{"formula": "amorphous InGaZnO4", "case": "O atom (bonded to 1 In and 3 Zn; 2.65 Å from the defect) at an O vacancy holding one H (charge +1; as H on metal; the missing O was bonded to 1 In and 3 Zn; nearest metals Zn at 1.9 Å, Zn at 2.0 Å, In at 2.0 Å, Zn at 2.8 Å and Zn at 3.3 Å)", "xc": "r2SCAN meta-GGA", "remark": "not checked against measurements; a learned potential made the glass; includes a lasting rearrangement of the glass; without the cell's charged background, about 0.2 eV higher per unit of positive charge; with the core hole its sign may differ", "initial-state O 1s binding energy relative to the average for oxygen in the defect-free film [eV]": 0.03, "initial-state O 1s core-level binding energy shift relative to the same atom in the defect-free structure [eV]": 0.01}
{"formula": "a-In–Ga–Zn–O with cation ratio In:Ga:Zn = 3:1:2", "case": "In atom (bonded to 6 O at 2.18 to 2.26 Å), quenched structure 2, no defects", "xc": "r²SCAN with semicore states", "remark": "such values missed their lab check, which had only other elements; a learned potential made the glass", "quadrupole coupling constant C_Q of ¹¹⁵In [MHz]": 116}
{"formula": "conversion of one MoI4(g) with 2 CH3OH(g) to Mo(s), releasing 2 HCHO(g) and 4 HI(g)", "xc": "rev-vdW-DF2", "remark": "this method missed its lab check, putting depositions too far uphill", "electronic contribution to the reaction energy [eV]": 3.27, "Gibbs free energy of reaction at 200 °C and 1 bar partial pressure of each gas [eV]": 0.82, "Gibbs free energy of reaction at 300 °C and 1 bar partial pressure of each gas [eV]": 0.44, "Gibbs free energy of reaction at 400 °C and 1 bar partial pressure of each gas [eV]": 0.06}
{"formula": "pristine TiN(100)", "case": "reaction Ru(EtCp)2 → C14H17Ru* + H* (by C-H scission, on the surface's metal atoms; Ru(EtCp)2 = bis(ethylcyclopentadienyl)ruthenium) at a full inhibitor layer of bis(dimethylamino)dimethylsilane (bound by SiMe2(NMe2)2 → SiC4H12N* + C2H6N*; 1.1 per nm²), lateral cell area: 1.78 nm²", "xc": "optB88-vdW//r²SCAN+rVV10", "remark": "not checked against measurements; other bonds change too", "reaction energy to the adsorbed products, relative to the separated reactants [eV]": 0.44}
{"formula": "pristine Ru(0001)", "case": "reaction Al(iBu)3 → AlC4H9* + C4H9* + C4H9* (in which further bonds part too; Al(iBu)3 = triisobutylaluminium), lateral cell area: 1.57 nm²", "xc": "r²SCAN+rVV10", "remark": "not checked against measurements; other bonds change too", "reaction energy before product desorption, relative to the separated reactants, with the surface annealed [eV]": -4.05}
{"formula": "the product complex of the gas-phase reaction Ru(EtCp)(dmpd) + Si(NH2)4 → Ru(NHSi(NH2)3)(EtCp) + Hdmpd", "case": "singlet; second reactant: a molecular model of an amino group; surface modeled: silicon nitride; Hdmpd: 2,4-dimethyl-1,3-pentadiene, dmpd: 2,4-dimethylpentadienyl", "xc": "ωB97M-V//ωB97X-D3(BJ)", "remark": "not checked against measurements", "298 K enthalpy referenced to the isolated reactants [kJ mol⁻¹]": 63.6}
{"formula": "adlayer of hfac on Ir(111)", "case": "1.61 nm² cell, hfac: hexafluoroacetylacetonate", "xc": "RPBE//rev-vdW-DF2", "remark": "not checked against measurements; a forced packing, past saturation", "⟨ΔE_f⟩ per adsorbate at 3.7 nm⁻² vs. H2O(g), CH4(g), HF(g), H2(g) [eV]": 13.98}
{"formula": "a-In-Zn-O (In:Zn = 1:3) containing an H_i defect", "xc": "HSE06 (relaxed in HSE06)", "remark": "a learned potential made the glass; not checked against measurements; the RPA puts such levels lower in energy; some of its traps are shallow in r2SCAN, and may ionise in a larger cell", "spread (σ) between samples of the ε(+1/-1) level, each charge at its own most stable site [eV]": 0.21}
{"formula": "cubic Br4Ti", "xc": "rev-vdW-DF2", "remark": "not checked against measurements", "Gibbs energy of formation, harmonic approximation, 200 °C, Br2 pressure 1 bar, from solid Ti [eV atom⁻¹]": -1.160, "Gibbs energy of formation, harmonic approximation, 300 °C, Br2 pressure 1 bar, from solid Ti [eV atom⁻¹]": -1.105, "Gibbs energy of formation, harmonic approximation, 400 °C, Br2 pressure 1 bar, from solid Ti [eV atom⁻¹]": -1.051}
{"formula": "CCCC(CF2)O(a) → CCCC(CF)O(a) + F(a) on the Al-terminated (001) face of θ-CuAl2", "xc": "rev-vdW-DF2", "remark": "not checked against measurements; the surface itself rearranges", "ΔE_rxn (species adsorbed separately) [eV]": -1.52}
{"formula": "C", "sg": "#227", "case": "coherent twin interface on the (111) plane, at an electron carrier density n_e of 2×10^20 cm^-3", "xc": "PBEsol on r²SCAN geometries", "remark": "not checked against measurements", "planar fault energy [mJ/m²]": 104}
{"formula": "H2O on non-crystalline Si3N4 with surface densities of 4.3 NH2 and 4.3 NH per nm²", "case": "non-dissociative adsorption, θ = 0.86 nm⁻²", "xc": "RPA@PBEsol//r²SCAN+rVV10", "remark": "not checked against measurements; one small patch, and a learned potential made the glass; the surface is metastable, as it has a lower form", "adsorption energy (negative if bound) [eV]": -0.58}
{"formula": "gas-phase reaction CH3CH(CH3)OH → CH3CHCH2 + H2O", "xc": "r²SCAN+rVV10//PBE0-D3(BJ)", "remark": "not checked against measurements", "molar enthalpy of reaction at 298 K [kJ mol⁻¹]": 64.6}
{"formula": "gaseous IrCl⁻", "case": "quartet, anion of: iridium monochloride", "xc": "PBE0-D3(BJ)//ωB97X-D3(BJ)", "remark": "a ground state's spin is unsure", "electronic energy of the doublet relative to the quartet [eV]": 0.13}
{"formula": "adsorbed SiHN(C(CH3)(NCH3))(CH3) on the Si-terminated NiSi2(111) surface", "xc": "r²SCAN+rVV10//rev-vdW-DF2", "remark": "the same calculation in rev-vdW-DF2 missed its lab check", "formation energy relative to CH4(g), NH3(g), SiH4(g) and H2(g) [eV]": 3.31}
{"formula": "the reaction Al(CH3O)Cl2* → AlCl2* + CH3O* on Al-terminated Al3Ta(110)", "xc": "harmonic transition-state theory on RPBE//rev-vdW-DF2", "log10 of the forward rate constant in s⁻¹ at 200 °C": 3.1, "log10 of the forward rate constant in s⁻¹ at 300 °C": 4.8, "log10 of the forward rate constant in s⁻¹ at 400 °C": 6.0, "lg(k_rev/s⁻¹) at 300 °C, site-normalised, unit coverages": 10.8, "log₁₀ of the surface reaction probability per collision from the gas phase at 300 °C": 0.0}
{"formula": "the gas-phase ion-pair formation e⁻ + Mo(N2) → Mo⁻ + N2⁺ + e⁻", "xc": "r²SCAN-D4//ωB97X-D3(BJ)", "remark": "not checked against measurements", "thermodynamic threshold energy at 0 K [eV]": 15.25}
{"formula": "gas-phase reaction ZnCl(NHMe) → ZnCl + NHMe", "xc": "PBE0-D3(BJ)", "remark": "not checked against measurements", "BDE_298 [kJ mol⁻¹]": 288.6, "molar reaction entropy Δ_rS_m at 298 K and 1 bar [J/(mol K)]": 150}
{"formula": "5-layer MoSe2 with AbA CaC AbA CaC AbA stacking", "case": "atomic planes listed from the bottom, A/B/C for anions and a/b/c for cations", "xc": "r²SCAN+rVV10", "remark": "not checked against measurements", "CB edge position (0.56 of the way from the zone centre to K) vs. top vacuum level [eV]": -4.154, "fraction of the CBM probability density in layer 1 from the bottom [%]": 8, "fraction of the CBM probability density in layer 2 from the bottom [%]": 28, "fraction of the CBM probability density in layer 3 from the bottom [%]": 29, "fraction of the CBM probability density in layer 4 from the bottom [%]": 28, "fraction of the CBM probability density in layer 5 from the bottom [%]": 8}
{"formula": "one Ni atom on free-standing pristine monolayer 1H-MoS2, at 2% biaxial tension", "case": "where it lands", "xc": "r²SCAN+rVV10", "electrons lost by Ni according to Bader charge analysis [e]": 0.42, "Hirshfeld magnetic moment of Ni [μ_B]": 0.00, "total magnetisation [μ_B]": 0, "d_min(Ni–S) [Å]": 2.11, "d_min(Ni–Mo) [Å]": 2.50}
{"formula": "diffusion of subsurface F toward the Si-terminated C54-TiSi2(111) surface", "case": "axes a < b < c, the most weakly bound atom of an adsorbed layer of 10.3 F atoms/nm² (7 per cell), with the others left on the surface, from its most stable site up to 2.15 Å deep to that on the surface", "xc": "RPBE on rescaled rev-vdW-DF2 geometries", "remark": "not checked against measurements; the clean surface is partly reconstructed; the layer reconstructs the surface, and other reconstructions may be lower; a whole plane shifted sideways, so it may depend on the slab's size; the saddle leads to a state with a displaced host atom", "overall activation energy (no ZPE) [eV]": 0.18}
{"formula": "polar orthorhombic Hf0.5Zr0.5O2 (space group 29) with cation-site La at 6.25% and compensating O vacancies on 1.56% of the O sublattice", "case": "stress-free, Hf15Zr15La2O63 SQS supercell, one configuration", "xc": "r2SCAN meta-GGA", "remark": "not checked against measurements", "B_H [GPa]": 196, "Hill average of the shear modulus, μ_H [GPa]": 99}
{"formula": "InP", "sg": "#216", "case": "Na in an interstitial site at the coherent twin boundary with (111) twin plane, rotation twin, charge state +1, relative to its most stable bulk site on the lower-energy side of the polar boundary", "xc": "HSE06 on r²SCAN geometries (VASP)", "remark": "not checked against measurements; uncertain by about 0.005 eV from the potential step across the fault", "segregation energy at a site with 3 phosphorus and 3 indium neighbours, 0.0 Å from the fault centre [eV]": -0.253}
{"formula": "[Pd(C2H3N3)(OH)(H2O)2]⁺ in aqueous solution", "case": "square planar, singlet, ligand bound by 1 ring N, protonated at ring N; ligand, in any protonation state: 1,2,4-triazole", "xc": "ωB97M-V/SMD//B3LYP-D4 with 12 explicit outer waters", "total charge on the outer waters from IAO population analysis [e]": 0.15}
{"formula": "Al3Zr", "sg": "#139", "case": "nitrogen in an interstitial position, D0_23 structure", "xc": "RPBE", "remark": "not checked against measurements", "E_f − E_f,min for N sites, Al-rich limit bounded by zero native defect formation energy [eV]": 0.73, "E_f − E_f,min for N sites, Zr-rich limit bounded by zero native defect formation energy [eV]": 0.00, "defect formation energy relative to the lowest-energy N site, with chemical potentials halfway between their extremes [eV]": 0.00}
{"formula": "Au3Rb2Tl", "sg": "#51", "case": "relaxed using the r2SCAN functional, a the shortest axis and c the longest", "xc": "LAK", "(ρ₀λ)_a, constant mean free path [×10⁻¹⁶ Ω m²]": 70.8, "product of bulk resistivity and electron mean free path for current along b, with constant mean free path [×10⁻¹⁶ Ω m²]": 172, "ρλ along the c axis at constant λ [×10⁻¹⁶ Ω m²]": 157, "ρ·λ (constant-MFP model, with ρ taken as 3/Tr σ) [×10⁻¹⁶ Ω m²]": 114}
{"formula": "gaseous SiF4(NMe3)", "case": "name: tetrafluoro(trimethylamine)silicon", "xc": "r²SCAN-D4//ωB97X-D3(BJ)", "remark": "not checked against measurements; the ion is at best metastable", "vertical detachment energy of the anion (weakly bound fragments) [eV]": 1.61}
{"formula": "wurtzite ZnO", "sg": "P63mc", "case": "Ag on Zn's site, net spin 2 μB at charge +1 and 1 μB at charge 0", "xc": "HISS", "remark": "such values missed their lab check", "E_rel (q = +1, from the q = 0 geometry) [eV]": 0.62, "Huang–Rhys factor in charge state +1, starting from the geometry of charge state 0": 21, "ħω_eff, charge state q = +1, along the +1/0 configuration coordinate [meV]": 23, "E_rel (q = 0, from the q = +1 geometry) [eV]": 0.72, "Huang–Rhys factor in charge state 0, starting from the geometry of charge state +1": 23, "ħω_eff, charge state q = 0, along the +1/0 configuration coordinate [meV]": 25}
{"formula": "Si3Ge (P-4m2) with Te on 2.08% of the Si sites (7.5×10²⁰ cm⁻³)", "case": "ordered alloy, periodic array of neutral dopants, site beside 2 Si and 2 Ge, at the undoped r2SCAN lattice, site symmetry mm2, no spin-orbit coupling", "xc": "TASK on r²SCAN geometries", "remark": "not checked against measurements; another form is close in energy, and other methods may prefer it", "doping-induced valence band edge shift (aligned at the host cores) [eV]": -0.099, "band-unfolding weight of the VBM state [%]": 97, "Te contribution to the valence band maximum [%]": 2.8, "CBM shift upon doping, with host-core alignment [eV]": -0.115, "fraction of spectral weight preserved at the conduction band edge [%]": 96, "Te character of the CBM [%]": 4.0}
{"formula": "Si2Ta", "sg": "#181", "case": "(10-12) surface, outer planes as cut: Si2/Si/TaSi/Ta at depths of 0.0/0.5/0.9/1.3 Å", "xc": "optB88-vdW//rev-vdW-DF2", "remark": "not checked against measurements", "surface formation energy (at mid-range chemical potentials) [J/m2]": 1.89}
{"formula": "organosilica glass (SiCOH) with Si:CH3 = 3:1 (model composition Si30C10O55H30)", "case": "reaction Si-O + HCl → Si-Cl + H-O of one molecule with one Si-O bond, mean from a sample of 3 typical bonds", "xc": "r²SCAN on r²SCAN+rVV10 geometries", "remark": "the same calculation in r2SCAN+rVV10 missed its lab check on reaction energies; the glass is a bond-switching model", "energy of the product minus that of the free molecule plus the empty glass [eV]": 1.18}
{"formula": "perovskite KTaO3", "case": "(001) film at -3% biaxial strain, space group P4mm, pseudocubic axes a ≤ b", "xc": "r²SCAN+rVV10", "remark": "this method missed its lab check; functionals give different space groups; r2SCAN+rVV10 missed a lab check of how strain shifts anatase's soft mode; the soft mode is very sensitive to the pseudopotentials", "polar soft-mode frequency ω_SM along a [cm⁻¹]": 181, "soft-mode frequency ω_s in the b direction [cm⁻¹]": 181, "soft-mode frequency ω_s in the c direction [cm⁻¹]": 278, "soft-mode share of the a-axis lattice permittivity": 0.39, "fractional soft-mode contribution to ε_ion along b": 0.39, "Δε_soft/ε_ion along c": 0.81}